DFT results

compound, space group, system, method, electron affinity (EA) [eV]
anhydrite (calcium sulfate), Cmcm, "(001) face, 10.5 Å thick film", r2SCAN+D3(BJ)-ATM, 1.10
NaZnSb, P4/nmm, "(100) surface, 4.4 Å film", WC, 2.64
Hf2 S3 Se1, Cm, "freestanding sheet, 1L", PBE0@PBE, 4.41
ZnSnSb2, I-42d, "(110) surface, 6.7 Å film", HSE06, 4.65